{"formula": "Pd8Ag(110) surface", "sg": "I4/mmm", "case": "11.7 Å slab", "xc": "r2SCAN meta-GGA", "work function Φ [eV]": 5.08}
{"formula": "Mg2LaPd(110) surface", "sg": "Cmcm", "case": "11.9 Å slab", "xc": "r2SCAN meta-GGA", "work function Φ [eV]": 3.58}
{"formula": "MgZrPd2(110) surface", "sg": "Fm-3m", "case": "4.6 Å slab", "xc": "r2SCAN meta-GGA", "work function Φ [eV]": 3.84}
{"formula": "Mg2NiAg(110) surface", "sg": "P4/mmm", "case": "15.2 Å slab", "xc": "mBEEF", "work function Φ [eV]": 4.08}
{"formula": "TaMoTe4", "case": "sheet", "xc": "r2SCAN meta-GGA", "work function Φ [eV]": 5.04}
{"formula": "NbV3Te8", "sg": "R-3m", "case": "nanosheet, 1L nanosheet", "xc": "r2SCAN+rVV10", "remark": "doubtful: the cells may differ in a second way, such as a distortion that only some of them made, so their differences needn't come from the stated change", "work function Φ [eV]": 4.87}
{"formula": "Ti2Te3(100) surface", "sg": "C2/m", "case": "18.0 Å slab", "xc": "rMS-RPBEl", "work function Φ [eV]": 4.22}
{"formula": "Fe3Pt2", "case": "(001) film, about 9 Å thick ({100} on the underlying cubic axes), with Ru for the outermost Fe", "xc": "r2SCAN meta-GGA", "remark": "doubtful", "work function Φ [eV]": 4.80}
{"formula": "La2Pd6Al", "case": "(10-10) surface slab, roughly 10 angstroms thick, using the ordered phase's crystallographic axes", "xc": "HSE06 hybrid DFT", "work function Φ [eV]": 3.16}
{"formula": "Mg2YNi", "case": "(001) surface slab, roughly 12 angstroms thick, using the ordered phase's crystallographic axes", "xc": "r2SCAN meta-GGA", "work function Φ [eV]": 3.20}
{"formula": "Cu2CrS4", "case": "neutral Cu-on-S antisite in a sheet, 28-atom cell", "xc": "GGA-PBEsol", "remark": "doubtful", "work function Φ [eV]": 4.86}
{"formula": "PtAu3", "sg": "P-6m2", "case": "(11-20) surface, 7.0 Å film", "xc": "HSE06 hybrid DFT", "work function Φ [eV]": 5.05}